Calculated properties

tetragonal Gd<sub>2</sub>Au<sub>5</sub>Al<sub>10</sub>Si<sub>2</sub> in #139 by r2SCAN => Gd 5d partial density of states at the Fermi level per eV per Gd atom 0.52, Gd 4f partial density of states at the Fermi level per eV per Gd atom 0.069, Au 5d partial density of states at the Fermi level per eV per Au atom 0.040, Al 3p partial density of states at the Fermi level per eV per Al atom 0.19, Si 3p partial density of states at the Fermi level per eV per Si atom 0.16
BaMnRuAs2 in I-4m2 by r2SCAN => Ba 5d partial density of states at the Fermi level per eV per Ba atom 0.36, Mn 3d partial density of states at the Fermi level per eV per Mn atom 0.45, Ru 4d partial density of states at the Fermi level per eV per Ru atom 0.90, As 4s partial density of states at the Fermi level per eV per As atom 0.023, As 4p partial density of states at the Fermi level per eV per As atom 0.27